{"formula": "polar orthorhombic (Pca21) Hf0.5Zr0.5O2 with Al on 3.12% of the cation sites, Gd on 3.12% of the cation sites and compensating vacancies on 1.56% of the O sites", "case": "stress-free, one quasi-random Hf15Zr15AlGdO63 cell", "xc": "HSE06", "remark": "not checked against measurements; 4f levels left out", "calculated band gap (counting any defect levels) [eV]": 5.36}
{"formula": "t-phase (P42/nmc) ZrO2 containing 6.25 at.% Al on a cation basis and compensating V_O on 1.56% of the O sites, with Al successively filling adjacent cation planes parallel to (001) of the polar phase", "case": "stress-free, Zr30Al2O63 cell", "xc": "r²SCAN+rVV10", "remark": "not checked against measurements", "calculated band gap (counting any defect levels) [eV]": 4.33}
{"formula": "rutile TiO2 with 1 La for Ti and 1 Sb for Ti in 16 formula units", "case": "lowest arrangement found, stress-free, space group P1", "xc": "DD-PBE0 on r²SCAN+rVV10 geometries", "remark": "not checked against measurements; the rutile cell is partly reconstructed; the rutile cell can't hold a distortion that may lower it", "calculated band gap [eV]": 3.21}
{"formula": "(In, Mo) co-doped rutile TiO2 with 2 In and 1 Mo on Ti sites in 16 formula units", "case": "lowest arrangement found, stress-free, space group P1", "xc": "LDA", "remark": "not checked against measurements; the rutile cell can't hold a distortion that may lower it", "calculated band gap [eV]": 1.64}
{"formula": "C-doped monoclinic HfO2 (P21/c) with C on 3.12% of anion sites and charge-compensating vacancies on 3.12% of O sites", "case": "stress-free, Hf32C2O60 cell", "xc": "HSE06", "remark": "not checked against measurements", "calculated band gap (counting any defect levels) [eV]": 3.70}
{"formula": "monolayer of GaInSe3 adopting the α-In2Se3 structure, layer sequence Se–In–Se–Ga–Se from top to bottom", "case": "the polar form is the one with its fourfold metal below, in the reversed form with its fourfold metal above, on the polar form's lattice", "xc": "PBEsol with spin-orbit coupling", "remark": "not checked against measurements", "calculated band gap [eV]": 1.06}
{"formula": "Ruddlesden-Popper-type Ba4Ti3O10", "case": "(001) film at 0% biaxial strain, space group Fmm2", "xc": "DD-PBE0 on r²SCAN+rVV10 geometries", "remark": "not checked against measurements", "calculated band gap [eV]": 3.83}
{"formula": "monoclinic (P21/c) ZrO2 with Al on 6.25% of the cation sites and H on 3.12% of the anion sites", "case": "stress-free, one quasi-random Zr30Al2O62H2 cell", "xc": "HSE06", "remark": "not checked against measurements", "calculated band gap (counting any defect levels) [eV]": 4.99}
{"formula": "parallel CdBr2 homobilayer with the stacking sequence AbC BcA", "case": "sites lettered from the bottom, anions in capitals", "xc": "r²SCAN+rVV10", "remark": "not checked against measurements", "calculated band gap [eV]": 3.70}
{"formula": "Lu-doped polar orthorhombic HfO2 (Pca2₁) with Lu on 6.25% of cation sites and charge-compensating vacancies on 1.56% of O sites", "case": "(111) film at +2% biaxial strain, one quasi-random Hf30Lu2O63 cell", "xc": "r²SCAN", "remark": "not checked against measurements", "calculated band gap (counting any defect levels) [eV]": 4.00}
{"formula": "rock salt Al0.67Sc0.33N with As on 2.08% of the anion sites", "case": "stress-free, one quasi-random Al32Sc16N47As cell", "xc": "LDA", "remark": "the same calculation in HSE06 missed its lab check", "calculated band gap (counting any defect levels) [eV]": 1.01}
{"formula": "monoclinic Hf0.5Zr0.5O2 (P21/c) alloyed with Ga and P at 3.12% and 3.12% of the metal sites, respectively", "case": "stress-free, one quasi-random Hf15Zr15GaPO64 cell", "xc": "HSE06 on r²SCAN+rVV10 geometries", "remark": "not checked against measurements", "calculated band gap (counting any defect levels) [eV]": 5.38}
{"formula": "bilayer of GaSe-type GaInS2 (S-Ga-In-S from the bottom) on GaSe in AbbA BaaB stacking", "case": "sites lettered from the bottom, anions in capitals, strained to a common lattice", "xc": "HSE06 on r²SCAN+rVV10 geometries", "remark": "not checked against measurements", "calculated band gap [eV]": 2.28}
{"formula": "polar orthorhombic (Pca21) Hf0.5Zr0.5O2 with Mg on 6.25% of the cation sites and compensating vacancies on 3.12% of the O sites", "case": "clamped to the polar phase's (111) plane at +2% biaxial strain, in its own lowest orientation, one quasi-random Hf15Zr15Mg2O62 cell", "xc": "HSE06 on r²SCAN+rVV10 geometries", "remark": "not checked against measurements", "calculated band gap (counting any defect levels) [eV]": 5.46}
{"formula": "cubic rocksalt (B1) ZnO with lithium and yttrium substituting 8.33% and 8.33% of the cations, respectively", "case": "stress-free, one quasi-random Zn40Li4Y4O48 cell", "xc": "r²SCAN", "remark": "the same calculation in HSE06 missed its lab check", "calculated band gap (counting any defect levels) [eV]": 2.02}
{"formula": "Be-Hf co-doped h-BN-like GaN (12.5% Be, 12.5% Hf of cation sites), constrained to be planar", "case": "stress-free, one quasi-random Ga36Be6Hf6N48 cell", "xc": "HSE06 on r²SCAN+rVV10 geometries", "remark": "this method missed its lab check", "calculated band gap (counting any defect levels) [eV]": 2.39}
{"formula": "Ca-doped polar orthorhombic HfO2 (Pca2₁) with Ca on 6.25% of cation sites and charge-compensating vacancies on 3.12% of O sites", "case": "(001) film at +2% biaxial strain, one quasi-random Hf30Ca2O62 cell, uniform polarization reversal with the polar and spacer layers swapping roles", "xc": "HSE06 on r²SCAN+rVV10 geometries", "calculated band gap (at the transition state) [eV]": 5.14}
{"formula": "BaZrO3 perovskite with 2 Nd on Ba sites and 1 barium vacancy per 8 f.u.", "case": "lowest arrangement found, stress-free, space group Pmm2", "xc": "HSE06 on r²SCAN+rVV10 geometries", "remark": "not checked against measurements; 4f levels left out", "calculated band gap [eV]": 5.06}
{"formula": "6-layer stack of BN in Ab Bc Ca Bc Ab Bc stacking", "case": "sites lettered from the bottom, anions in capitals", "xc": "r²SCAN+rVV10", "remark": "not checked against measurements", "calculated band gap [eV]": 4.73}
{"formula": "Ca-Sn co-doped wurtzite GaN with 4.17% Ca and 4.17% Sn on the cation sites", "case": "stress-free, one quasi-random Ga44Ca2Sn2N48 cell, uniform polarization reversal through the layered hexagonal structure", "xc": "HSE06 on r²SCAN+rVV10 geometries", "calculated band gap (at the transition state) [eV]": 2.44}
{"formula": "antipolar orthorhombic (Pbca) Hf0.25Zr0.75O2 with Al on 12.5% of the cation sites and compensating vacancies on 3.12% of the O sites", "case": "stress-free, one quasi-random Zr21Hf7Al4O62 cell", "xc": "HSE06 on r²SCAN+rVV10 geometries", "remark": "not checked against measurements", "calculated band gap (counting any defect levels) [eV]": 5.23}
{"formula": "perovskite SrZrO3 with 4 Hf for Zr in 8 formula units", "case": "one quasi-random cell, stress-free, space group P-1", "xc": "DD-PBE0 on r²SCAN+rVV10 geometries", "remark": "not checked against measurements", "calculated band gap [eV]": 6.03}
{"formula": "two-layer MgI2 slab with parallel orientation and AbC-AbC stacking order", "case": "sites lettered from the bottom, anions in capitals", "xc": "rev-vdW-DF2", "remark": "not checked against measurements", "calculated band gap [eV]": 3.56}
{"formula": "polar orthorhombic (Pca21) HfO2 with N on 1.56% of the anion sites and F on 1.56% of the anion sites", "case": "stress-free, Hf32O62NF cell", "xc": "HSE06 on r²SCAN+rVV10 geometries", "remark": "not checked against measurements", "calculated band gap (counting any defect levels) [eV]": 5.67}